DD-RSH-CAM run on hafnium zirconate (Cmmm), Pt-on-Hf substitution (PtHf) (remark: spin-orbit coupling matters here, and is left out; less sure for a partly filled d or f shell; a charge may not be stable) finished: acceptor ionization energy (-1/0) = 3.81 eV, (-1/0) defect level below the bottom of the conduction band = 2.71 eV, (-2/-1) defect level above the top of the valence band = 4.05 eV, (-2/-1) defect level below the bottom of the conduction band = 2.47 eV